Task: estimate the ωB97X-D3(BJ) result for the gas-phase insertion reaction of SiF<sub>2</sub> with W(CH<sub>3</sub>)<sub>6</sub> giving W(SiF<sub>2</sub>CH<sub>3</sub>)(CH<sub>3</sub>)<sub>5</sub>.
Answer: partial charge on the product's tungsten atom (Hirshfeld scheme) 0.53 e and partial charge on the product's silicon atom (Hirshfeld scheme) 0.37 e